Simulation summary

Compound; Space group; Functional; r²SCAN adsorption energy E_ads of molecularly adsorbed H2 [eV]
triclinic Ba8Bi2O11(001) surface; P-1; DFT-r2SCAN; -0.07